Simulation summary

Compound	Symmetry	System	Theory	Remark	Result	experiment
YScO3	Pnma	-	r2SCAN meta-GGA	-	G 89 GPa; Young's modulus 230 GPa	-
LaMoO3	Pnma	temperature: 300, grain: 50	Boltzmann equation in r²SCAN+U	without scattering by spins	orientation-averaged phonon thermal conductivity at T = 300 K from r²SCAN+U Boltzmann transport calculations 5.23 W/m-K; smallest principal value of the lattice thermal conductivity tensor at 300 K from the Boltzmann transport equation with r²SCAN+U 4.99 W/m-K; lattice thermal conductivity anisotropy κ_max/κ_min at 300 K (r2SCAN+U, BTE) 1.09; average κ_lat (r2SCAN+U, 300 K, grain size 50 nm) 3.0 W/m-K	-
ZrTiCo	Imma	-	r2SCAN meta-GGA	-	bandwidth of hyperbolic dispersion 0.00 eV; chroma C* 2; color coordinate L* 81; CIE a* 0.00; b* value 2; lowest plasma energy ħω_p over all polarisations 3.11 eV	-
Ho6NpO12	R-3	-	Boltzmann equation in r²SCAN	-	fraction of the phonon thermal conductivity carried by interband tunneling at 300 K (r2SCAN BTE) 9.04 %; average phonon linewidth-to-frequency ratio at 300 K from the Boltzmann transport equation with r2SCAN 1.97 %	-
Cu2O	Pn-3m	-	r²SCAN+rVV10	-	mass per unit volume 6.28 g/cm3; energy above the lowest-energy combination of other phases 49 meV per atom; cohesive energy E_c 4.19 eV per atom	density = 6 g/cm³ (cubic, 298 K), cohesive energy = 3.77 eV per atom (heats of formation)
GeTe3	Pmm2	-	HSEsol	-	calculated band gap E_g 0.00 eV	-
Sc3Sb2Se	P-3m1	-	r²SCAN+rVV10	-	calculated band gap E_g 0.00 eV	-
ordered InSb0.5As0.5	P-4m2	-	r²SCAN+rVV10	-	T_vis (daylight, 10 nm thick film) 36 %; localized surface plasmon resonance quality factor −ε_1/ε_2 at 633 nm 0.00; reflectivity at 633 nm 40 %; difference in reflectivity between polarization directions at a wavelength of 633 nm 4 points	-
scheelite CaWO4	-	-	an optimally tuned hybrid (PBE-based, with a spin-orbit correction)	-	calculated E_g,dir − E_g,fund (OT hybrid functional) 0.00 eV	-
Cu2ZnSiSe3S	P1	-	HSE06 hybrid DFT	-	calculated smallest direct gap 2.15 eV	-
Fe2SnS4	Pnma	element: Fe	r²SCAN+U+V (U and V by linear response)	-	largest magnetic moment on any atom calculated with r2SCAN+U+V 3.60 μB	-
CdMoO2(PO4)	P21/c	-	r²SCAN+rVV10	-	volume 12.5 Å3/atom	-